DFT results

With SOGGA, we obtain for Na5AuBr4 [C2/m] a formation enthalpy of -1.26 eV atom⁻¹.